- SnCSi2O8 [C2], -1.5% biaxial strain in the (001) plane: PBEsol0 (remark: doubtful: it includes the strain energy of another functional's geometry) energy relative to the unstrained cell -1.765 meV/atom